DFT results

## low-density amorphous structure of InGaZnO4 at 5.24 grams per cubic centimetre, Zn atom (bonded to 4 O at 1.91 to 2.18 Å), defect-free, quenched sample 3
r2SCAN with semicore states results
remark: such values missed their lab check; a learned potential made the glass
⁶⁷Zn quadrupolar coupling constant C_Q: 27.7 MHz